According to r²SCAN+U, CuNiPuO6 (P42nm) has a net magnetization of 0.12 T and a spin polarization of the density of states at the Fermi level of 100 %.